r2SCAN+rVV10 gives the reaction Ru(EtCp)(dmpd) → C14H19Ru* + H* (by C-H scission; Ru(EtCp)(dmpd) = (2,4-dimethylpentadienyl)(ethylcyclopentadienyl)ruthenium) at a full inhibitor layer of acetylacetone (enol) (bound by Hacac → C5H7O2* + ½ H2; 2.5 per nm²) on bare Ru(0001) (1.57 nm² cell) (remark: the inhibitors move aside, over an unknown barrier) a QTAIM charge of the reacting Ru atom at the transition state of 0.10 e, a QTAIM charge of the reacting C atom at the transition state of -0.14 e and a QTAIM charge of the reacting H atom at the transition state of -0.09 e.